Calculated properties

When the (110) surface of Nd2SnS4 (I-42d) is calculated with r2SCAN, the surface energy is 0.55 J/m².
When the ordered GeSe0.2S0.8 (10-17) surface (R3m) is calculated with r2SCAN, the surface energy is 0.25 J/m².
When Na5(CN2)2(N3) (I4/mmm) is calculated with r2SCAN, the volume is 13.1 Å³ per atom.
When TlScTe2 (R-3m) (temperature: 300) is calculated with HSE06, the lattice thermal conductivity along c at 300 K by the Boltzmann equation in HSE06 is 0.70 W/(m K).
We ran r2SCAN on YOsGe (Pnma) and found that its energy of formation is -0.57 eV per atom.
When Na4AuO (Cmcm) is calculated with optB86b-vdW, the net moment is 0.00 μB per atom.
We ran r2SCAN+U on InV7O18 (R32) and found that its shear modulus is 23 GPa and its Young's modulus is 58 GPa.
We ran r2SCAN on PaMn2 (Fd-3m) and found that its volume is 16.4 Å³ per atom.
When CaNbO2F (Ama2) is calculated with HSE06, the calculated least direct gap is 2.53 eV.
We ran r2SCAN+U on CuMg4O5 (C2) and found that its density is 4.27 g/cm³ and its energy above competing phases is 20 meV/atom.
We ran r2SCAN's bands fitted to HSE06's (with spin-orbit coupling) on LiCuCl4 (P21/c) and found that its band gap of the bands used, in HSE06 with spin-orbit coupling is 1.51 eV.
We ran strained cells' levels (r2SCAN, without spin-orbit coupling) on TlAlO3 (Pnma) (temperature: 300, bands: hse06, carriers: electrons, doping: 19) and found that its electrons' deformation potential is 3.6 eV.
We ran HSE06 on ScTeBr (Pmmn) and found that its calculated least direct gap is 1.32 eV and its calculated band gap with spin-orbit coupling is 1.10 eV.
When Au2HgZn2 (I4/mmm) is calculated with r2SCAN+rVV10, the shear modulus is 12 GPa and the Young's modulus is 36 GPa.
When GaSiSe (P-3m1) is calculated with r2SCAN+D4, the volume is 23.2 Å³ per atom.
We ran r2SCAN+rVV10 on the (001) surface of LiIn4P3Te2 (I-4m2) and found that its ionization potential is 4.10 eV.
When Ge9Si (I-4) is calculated with r2SCANh, the net moment is 0.00 μB per atom.
When Ge3N4 (P31c) is calculated with HSE06, the calculated band gap is 3.80 eV.
We ran r2SCAN on Ta4Co25 (I-43m) and found that its largest atomic moment is 1.82 μB, its magnetisation is 1.38 T, its size of the spin polarisation at Fermi level is 36 % and its lead of parallel spins over the best other order is 18 meV per magnetic atom.
We ran r2SCAN on ilmenite-type NiTiO3 and found that its bulk modulus is 202 GPa.
When PbCu2MgSnTe4 (Cm) is calculated with r2SCAN+rVV10, the energy of formation is -0.36 eV per atom.
When Cs2PbTe4 (Pnma) is calculated with r2SCAN+rVV10, the energy of formation is -0.75 eV per atom.
We ran a photodiode's simulation (drift-diffusion, with HSE06's gap and AMSET on r2SCAN's bands) on CdIn2S4 (Fd-3m) (wavelength: 355, thickness: 2000, diameter: 50, bias: 3, gap: HSE06, bands: semilocal) and found that its photodiode bandwidth is 10.87 GHz, its quantum efficiency at 355 nm is 100 %, its bandwidth-efficiency product is 10.87 GHz and its saturation current density is 650.3 A/cm².
We ran r2SCAN on LaBi3Sn3Se3S9 (R3c) and found that its density is 5.41 g/cm³, its energy above competing phases is 66 meV/atom and its cohesive energy is 3.56 eV/atom.
We ran r2SCAN, for the best-conducting or the mean polarisation on BaSF (P4/nmm) and found that its photon energy at which transitions between bands give an ε2 of 1 for the best-conducting or the mean polarisation is 5.78 eV and its energy of the lowest plasmon for the best-conducting or the mean polarisation is 3.20 eV.
When Al4Si (R-3m) is calculated with r2SCAN, the volume is 15.5 Å³ per atom.
When TlIn2S4 (I-4) is calculated with r2SCAN, the calculated band gap is 0.00 eV.
When ordered Mg0.25Hg0.75As4 (P1) (temperature: 600, bands: hse06, carriers: holes, doping: 19) is calculated with perturbation theory (r2SCAN), the electronic permittivity, as AMSET was given it is 14.3.
We ran HSE06 with spin-orbit coupling where it matters, at 300 K on Ag3Cr7O12 (P63/mcm) (carriers: holes) (remark: without spin-orbit coupling) and found that its density-of-states mass of the holes in HSE06 is 17.67 mₑ.
When the (120) surface of Sb2TeSe2 (Pnma) is calculated with r2SCAN+rVV10, the surface energy is 0.24 J/m².
When ZrTaMn2Ni4Sb4 (I-4) is calculated with phonons alone in PBEsol, with the spins held in order, at 300 K, the phonon-limited resistivity at 300 K is 48.92 μΩ cm and the phonon-limited mean free path of electrons at 300 K is 8.0 nm.
When KMgPO4·H2O (Pc) is calculated with r2SCAN, the shear modulus is 28.7 GPa and the Young's modulus is 73 GPa.